At the r²SCAN level, a HfTiMo2N4(010) slab (space group C2/m, monoclinic) (7.2 Å thick film) shows a density of states within about 0.2 eV of the Fermi level of 0.490 states/eV per atom.
According to PBEsol, a tin-for-germanium substitution (4-fold site) in MnCo4Ge6 (space group I-42m, tetragonal) (sublattice concentration 1/18) has a substitution energy of 0.70 eV.
At the LDA level, neutral interstitial nickel in NiSn2 (space group Fm-3m, cubic) (24-atom simulation cell) shows a density of states within about 0.4 eV of the Fermi level of 0.446 states/eV per atom.
At the r²SCAN level, a vanadium-for-iridium substitution in L12 TiIr3 (sublattice concentration 1/24) shows a substitution energy of 0.38 eV.
According to r2SCAN+D3(BJ)-ATM, a tantalum(IV) oxide(010) slab (space group P2_1/c, monoclinic) (7.2 Å thick film) has a surface energy of 1.48 J/m2.
According to r²SCAN, Mg3Zn2Sn (space group P4/mmm, tetragonal) has a density of states within about 0.2 eV of the Fermi level of 0.351 states/eV per atom.
According to MS-PBEl, a SrRh2Sn2(101) slab (space group I4/mmm, tetragonal) (8.2 Å thick film) has a density of states within about 0.2 eV of the Fermi level of 0.478 states/eV per atom.
At the HSE06 level, a platinum-for-gold substitution in Sr2Au2Bi (space group P4/mbm, tetragonal) (sublattice concentration 1/12) shows a density of states within about 0.4 eV of the Fermi level of 0.434 states/eV per atom.
According to HSE06, a (10-11) film of Ti4Mo3 (about 11 Å thick ({433} on the underlying cubic axes), with Hf for the outermost Ti) has a work function of 2.95 eV.
According to PBEsol+D3(BJ), MgCuInTe3 (space group Cm) has a computed widest gap near the Fermi level of 0.405 eV and a computed gap between filled and empty levels of 0.405 eV.
At the r²SCAN level, a neutral tellurium-on-cadmium antisite (site 2 of 2) in BeCd2Zn5Te8 (space group R3m, rhombohedral) (48-atom simulation cell) shows a computed widest gap near the Fermi level of 0.454 eV and a computed gap between filled and empty levels of 0.454 eV.
According to HSE06, Y3ScAg2 (space group P4/mmm, tetragonal) has a computed band gap of 0.00 eV.